## NbSb$_3$O$_8$ [Pc, monoclinic]
r2SCAN meta-GGA results
magnetic moment per atom: 0.0 Bohr magnetons per atom

## Y$_2$C$_3$ (yttrium sesquicarbide) [I-43d, cubic]
r2SCAN meta-GGA results
magnetic moment per atom: 0.0 Bohr magnetons per atom